{"compound": "C substituting for O, with extra H, close to the interface of amorphous Al2O3 with bixbyite-type In2O3(001)", "system": "6.2 Å inside the bixbyite In2O3 layer, measured from interface 1", "method": "HSE", "remark": "one site in one model; one charge is only metastable; the passivant doesn't stay bonded at the defect; includes a wider rearrangement of the stack; an unsure charge correction; its depth differs with its charge; this method missed its lab check", "E(+5/+4) − EV in bixbyite In2O3 [eV]": 3.10}